Task: estimate the DFT-PBE result for α-NaS (biaxially strained by +2% in the (0001) plane).
Answer: perpendicular strain ε_⊥ along the (0001) normal -0.602 %

Q: What does DFT-PBEsol give for the indium gallium phosphide InGaP₂ [P3m1] (biaxially strained by +2.4% in the (0001) plane)?
A: The perpendicular strain ε_⊥ along the (0001) normal is -1.074 %.

Q: What does DFT-PBE give for Sn₃GeSi [R3m] (biaxially strained by -1% in the (0001) plane)?
A: The perpendicular strain ε_⊥ along the (0001) normal is 0.602 %.

Q: What does DFT-PBE give for the scandium aluminum nitride Sc₄AlN₅ [R3̄m] (biaxially strained by -3.6% in the (0001) plane)?
A: The perpendicular strain ε_⊥ along the (0001) normal is 1.432 %.

Q: What does PBE+D3(BJ) give for Mo₄S₇Se [P3m1] (biaxially strained by -4.5% in the (0001) plane)?
A: The perpendicular strain ε_⊥ along the (0001) normal is 1.688 %.

Q: What does DFT-PBE give for the scandium gallium aluminum oxide ScGa₂AlO₆ [R3] (biaxially strained by -3% in the (0001) plane)?
A: The perpendicular strain ε_⊥ along the (0001) normal is 2.258 %.

Q: What does PBE+D3(BJ) give for the tungsten molybdenum sulfide WMoS₄ [R3m] (biaxially strained by +2% in the (0001) plane)?
A: The perpendicular strain ε_⊥ along the (0001) normal is -0.988 %.

Q: What does DFT-PBEsol give for MgZnO2 [R-3m] (+1% biaxial strain in the (0001) plane)?
A: The perpendicular strain ε_⊥ along the (0001) normal is -0.621 %.

Task: estimate the DFT-PBEsol result for Co₃Ti₃Ge₂Si [P6̄] (biaxially strained by -2% in the (0001) plane).
Answer: perpendicular strain ε_⊥ along the (0001) normal 2.009 %

Q: What does DFT-PBEsol give for the tin germanide SnGe₃ [P3̄m1] (biaxially strained by +1.6% in the (0001) plane)?
A: The perpendicular strain ε_⊥ along the (0001) normal is -0.642 %.

Task: estimate the DFT-PBEsol result for Zn5STe4 [R3m] (+1.2% biaxial strain in the (0001) plane).
Answer: perpendicular strain ε_⊥ along the (0001) normal -0.744 %

Task: estimate the DFT-PBEsol result for PtAuIn4 [R-3m] (+1.5% biaxial strain in the (0001) plane).
Answer: perpendicular strain ε_⊥ along the (0001) normal -1.586 %

Task: estimate the DFT-PBEsol result for the tantalum niobium nitride Ta₂Nb₃N₅ [P6̄m2] (biaxially strained by -2.4% in the (0001) plane).
Answer: perpendicular strain ε_⊥ along the (0001) normal 0.973 %

Q: What does DFT-PBE give for CdZnTe2 [P3m1] (-0.5% biaxial strain in the (0001) plane)?
A: The perpendicular strain ε_⊥ along the (0001) normal is 0.302 %.

Q: What does DFT-PBEsol give for 2H-AlCuO₂ (biaxially strained by -2% in the (0001) plane) (remark: doubtful)?
A: The perpendicular strain ε_⊥ along the (0001) normal is 0.693 %.

Task: estimate the DFT-PBE result for FeCrCN [P3m1] (biaxially strained by -2.4% in the (0001) plane).
Answer: perpendicular strain ε_⊥ along the (0001) normal 4.410 %

Q: What does DFT-r2SCAN give for wurtzite AlN [P63mc] (+3% biaxial strain in the (0001) plane)?
A: The perpendicular strain ε_⊥ along the (0001) normal is -1.790 %.

Task: estimate the PBE+D3(BJ) result for InCuP₂Se₆ [P3̄1c] (biaxially strained by +0.75% in the (0001) plane).
Answer: perpendicular strain ε_⊥ along the (0001) normal -0.435 %

Q: What does rev-vdW-DF2 give for Zn₃GeO₄ [R3m] (biaxially strained by -0.5% in the (0001) plane)?
A: The perpendicular strain ε_⊥ along the (0001) normal is 0.419 %.

Task: estimate the r²SCAN+rVV10 result for Mo₃WSe₂Te₆ [P3m1] (biaxially strained by +2.4% in the (0001) plane).
Answer: perpendicular strain ε_⊥ along the (0001) normal -1.186 %

Task: estimate the DFT-PBEsol result for Cd₄As₂S [P3m1] (biaxially strained by -2% in the (0001) plane).
Answer: perpendicular strain ε_⊥ along the (0001) normal 1.047 %

Q: What does DFT-PBE give for Mn₂SeTe [P6̄m2] (biaxially strained by +0.8% in the (0001) plane)?
A: The perpendicular strain ε_⊥ along the (0001) normal is -0.622 %.

Task: estimate the DFT-PBEsol result for Ti6GaAs [P-6m2] (+2% biaxial strain in the (0001) plane).
Answer: perpendicular strain ε_⊥ along the (0001) normal -1.374 %

Q: What does DFT-PBE give for ZnMgSiGeO₆ [R3] (biaxially strained by -3% in the (0001) plane)?
A: The perpendicular strain ε_⊥ along the (0001) normal is 1.680 %.

Task: estimate the DFT-PBEsol result for GeSi2C2 [R3m] (-0.8% biaxial strain in the (0001) plane).
Answer: perpendicular strain ε_⊥ along the (0001) normal 0.262 %

Q: What does DFT-PBE give for Ga3PAs2 [P3m1] (-0.75% biaxial strain in the (0001) plane)?
A: The perpendicular strain ε_⊥ along the (0001) normal is 0.313 %.

Task: estimate the DFT-PBEsol result for the Ga-Al-Bi compound GaAlBi₂ [P3m1] (biaxially strained by +2% in the (0001) plane).
Answer: perpendicular strain ε_⊥ along the (0001) normal -0.986 %

Q: What does PBE+D3(BJ) give for TaNbSSe3 [P3m1] (+3% biaxial strain in the (0001) plane)?
A: The perpendicular strain ε_⊥ along the (0001) normal is -1.353 %.

Q: What does rev-vdW-DF2 give for NbSnS2Se2 [P3m1] (+0.8% biaxial strain in the (0001) plane)?
A: The perpendicular strain ε_⊥ along the (0001) normal is -0.564 %.

Q: What does DFT-PBE give for the tantalum niobium carbide Ta₄NbC₅ [R3̄m] (biaxially strained by -1% in the (0001) plane)?
A: The perpendicular strain ε_⊥ along the (0001) normal is 0.745 %.

Task: estimate the rev-vdW-DF2 result for ScGe₂SbTe₅ [P3m1] (biaxially strained by -2% in the (0001) plane).
Answer: perpendicular strain ε_⊥ along the (0001) normal 1.623 %

Task: estimate the DFT-PBEsol result for the gallium aluminum nitride GaAl₃N₄ [P3m1] (biaxially strained by -1% in the (0001) plane).
Answer: perpendicular strain ε_⊥ along the (0001) normal 0.543 %